Computed values

DD-PBE0 on HSE06 geometries predicts that a defect pair of Mg incorporated on the Al sublattice and a vacant Al site (Mg$_{\mathrm{Al}}$–Va$_{\mathrm{Al}}$) in 2H-aluminium nitride (charge -1, spin 3/2, about Cs symmetry, nucleus: Al with 4 N at 1.87 to 1.89 Å, 3.74 Å from the atom with the most spin, mean of 2 alike) (remark: the isotropic part lacks core polarization) has an isotropic ²⁷Al hyperfine coupling a of -8.79 MHz and an axial ²⁷Al hyperfine coupling b (A∥ = a + 2b) of 0.36 MHz. PBEsol on HSE06 geometries predicts that a defect pair of C incorporated on the O sublattice and Cl incorporated on the O sublattice (C$_{\mathrm{O}}$–Cl$_{\mathrm{O}}$) in α-aluminum(III) oxide [R$\bar{3}$c] (charge 0, spin 1/2, about C1 symmetry, nucleus: Al with 3 O at 1.76 to 1.87 Å, 1 C at 1.97 Å and 1 Cl at 2.19 Å, 1.97 Å from the atom with the most spin) (remark: the isotropic part lacks core polarization) has an isotropic ²⁷Al hyperfine coupling a of 37.6 MHz and an axial ²⁷Al hyperfine coupling b (A∥ = a + 2b) of 4.71 MHz.